Computed values

Crystal	Space group	Case	Method	Remark	Surface energy [J/m2]
LaSc2Rh9	No. 12	(100)-oriented surface, 8.4 Å slab	WC	doubtful: it includes the strain energy of another functional's geometry	2.1
NaBC	No. 194	(11-20)-oriented surface, 5.6 Å slab	optB88-vdW	doubtful: it includes the strain energy of another functional's geometry	1.7
NiAgCu2	No. 160	(11-20)-oriented surface, 5.3 Å slab	MACE-MPA-0 (machine-learned potential)	-	1.2
RuNbO4	No. 109	(110)-oriented surface, 4.8 Å slab	HSE	doubtful: it includes the strain energy of another functional's geometry	1.1
BaSr4Ca	No. 123	(101)-oriented surface, 13.3 Å slab	GGA-PBEsol	-	0.4
V2WMo2	No. 166	(0001)-oriented surface, 4.4 Å slab	HSE	doubtful: it includes the strain energy of another functional's geometry	3.1
LaSnSe	No. 139	(100)-oriented surface, 6.3 Å slab	LDA	doubtful: it includes the strain energy of another functional's geometry	1.0
TaNb5W2	No. 139	(100)-oriented surface, 11.4 Å slab	WC	doubtful: it includes the strain energy of another functional's geometry	2.7
BaSc2S3	No. 164	(11-20)-oriented surface, 3.8 Å slab	optB88-vdW	-	0.8
HfAgZn	No. 107	(110)-oriented surface, 10.8 Å slab	GGA-PBEsol	-	1.5
Pt5NiCu4	No. 123	(110)-oriented surface, 5.8 Å slab	EAM (force field)	-	2.5
HfTa3WC5	No. 107	(110)-oriented surface, 8.9 Å slab	HSE	doubtful: it includes the strain energy of another functional's geometry	1.5
Mg5Y	No. 155	(10-10)-oriented surface, 4.8 Å slab	r²SCAN	doubtful: it includes the strain energy of another functional's geometry	0.8
NiCu	No. 12	(001)-oriented surface, 15.4 Å slab	GGA-PBEsol	-	2.4
SrAsH	No. 11	(110)-oriented surface, 15.8 Å slab	r²SCAN+D3(BJ)+SOC	doubtful: it includes the strain energy of another functional's geometry	0.5
Ag4Zn5	No. 139	(100)-oriented surface, 12.4 Å slab	r²SCAN	-	1.1
MnNi5	No. 189	(10-10)-oriented surface, 14.8 Å slab	MEAM (force field)	-	1.9
Cs2AuCuSe2	No. 12	(010)-oriented surface, 10.8 Å slab	r²SCAN	-	0.3
Ba2Sr2P2O	No. 139	(100)-oriented surface, 4.8 Å slab	SG4	doubtful: it includes the strain energy of another functional's geometry	0.5
Pt2Pd2Ni5	No. 12	(001)-oriented surface, 11.0 Å slab	EAM (force field)	-	2.0
ZrTiSiGe	No. 6	(010)-oriented surface, 5.5 Å slab	vdW-DF3-opt2	doubtful: it includes the strain energy of another functional's geometry	1.9
Pt3Sn	P63/mmc	(0001) surface, 9.2 Å film	MS-PBEl	doubtful: it includes the strain energy of another functional's geometry	1.2
Ca3Zn	No. 62	(100)-oriented surface, 3.9 Å slab	LDA	doubtful: it includes the strain energy of another functional's geometry	0.9
V9Cu	No. 65	(010)-oriented surface, 7.9 Å slab	r²SCAN+rVV10	-	2.8
Sc3SnO	P4/mbm	(100) surface, 12.3 Å film	optB88-vdW	doubtful: it includes the strain energy of another functional's geometry	1.5
Cr2AgS4	C2/m	(001) surface, 5.3 Å film	GGA-PBEsol	-	0.7
VNiGe	No. 11	(001)-oriented surface, 20.1 Å slab	TM	doubtful: it includes the strain energy of another functional's geometry	3.2
Ti3Rh	No. 63	(001)-oriented surface, 4.4 Å slab	rev-vdW-DF2	doubtful: it includes the strain energy of another functional's geometry	2.2
TaMoB	Cmcm	(001) surface, 7.9 Å film	GGA-PBEsol	-	3.8
LiLaSn2	No. 63	(100)-oriented surface, 11.3 Å slab	GGA-PBEsol	-	0.9
Ti4Ru5Sn	No. 123	(110)-oriented surface, 8.7 Å slab	vdW-DF-cx	doubtful: it includes the strain energy of another functional's geometry	2.6
FeCo5Ni2	No. 139	(100)-oriented surface, 8.7 Å slab	HSE	doubtful: it includes the strain energy of another functional's geometry	1.8